Calculated properties

Q: What does PBEsol give for monoclinic Li₈TeSe₃O₁₆ [P2, monoclinic]?
A: The absorption edge at α = 10 μm⁻¹ is 2.902 eV, the power reflection coefficient at 589 nm is 13.78 %, the n(589 nm) is 2.180, the absorption index k at 589 nm is 0.001, the n(193 nm) is 2.293 and the absorption index k at 193 nm is 0.115.